DFT results

| Crystal | Symmetry | Method | Result |
|---|---|---|---|
| CoTiZn2 | F-43m | r²SCAN | magnetization M 0.0 μB per atom |
| Bi3Sr | Pm-3m | r2SCAN+rVV10 | shear modulus 14 GPa; Young modulus 38 GPa |